DFT results

formula & case & method & result \\
\hline
an isolated pair of neutral He and Cd atoms & lowest electronic state found & scalar-relativistic r2SCAN & highest occupied orbital energy (0.3 Å apart) -3.93 eV; highest occupied orbital energy (0.35 Å apart) -3.85 eV; highest occupied orbital energy (0.4 Å apart) -3.87 eV; highest occupied orbital energy (0.45 Å apart) -3.88 eV; highest occupied orbital energy (0.5 Å apart) -3.87 eV; highest occupied orbital energy (0.6 Å apart) -3.84 eV \\
two-atom system of uncharged Ti and Tl in free space & lowest-lying electronic state obtained & scalar-relativistic r2SCAN & highest occupied orbital energy (1.3 Å apart) -4.10 eV; highest occupied orbital energy (1.4 Å apart) -4.14 eV; highest occupied orbital energy (1.5 Å apart) -3.70 eV; highest occupied orbital energy (1.6 Å apart) -3.29 eV; highest occupied orbital energy (1.8 Å apart) -3.47 eV; highest occupied orbital energy (2 Å apart) -3.66 eV \\